formula, space group, system, method, remark, result
SrP3, C2/m, -, r²SCAN, -, theoretical band gap E_g 0.0 eV
monoclinic HfO2, P2_1/c, sulfur-tantalum pair (S_O–Ta_Hf), r²SCAN, some electrons of S_O–Ta_Hf(-2) may be the host's own; a level of S_O–Ta_Hf may be missing, (-/2-) charge transition level above the VBM 4.74 eV
tetragonal Cd1 Mg1 Te2, P-4m2, "tellurium-on-cadmium antisite defect, Δμ at the growth limit of lowest defect ΔH_f", r2SCAN+rVV10 with HSE06 band edges, further charges may be stable, formation energy with the Fermi level at midgap 1.64 eV
monoclinic Ag2 Al2 S3 Se1, C2, -, r2SCAN with HSE06 band edges, -, p-type Fermi-level pinning energy relative to the valence band maximum 0.19 eV; n-type doping limit below the CBM 1.03 eV
orthorhombic Be1 Te2 Zn1(1 1 0) surface, Pmn2_1, "terminated by Be1 Te2 Zn1 over Be1 Te2 Zn1, from the bulk band edges", HSE06, -, E_vac − E_CBM 2.9 eV
trigonal Ba1 Cu2 Ge1 S4(10-10) surface, P3_121, "terminated by a half-occupied layer of S over S and Cu, from the bulk band edges", HSE06, -, E_vac − E_CBM 3.1 eV
antifluorite Na2Se, Fm-3m, selenium vacancy defect, HSE06, further charges may be stable, (2+/+) charge transition level above the VBM 1.39 eV; (2+/+) charge transition level below the CBM 1.66 eV; (+/0) charge transition level above the VBM 2.28 eV; (+/0) charge transition level below the CBM 0.76 eV
trigonal K2 O3 Te1, P-3, interstitial hydrogen atom, HSE06, further charges may be stable, (+/-) charge transition level above the VBM 3.39 eV; (+/-) charge transition level below the CBM 1.37 eV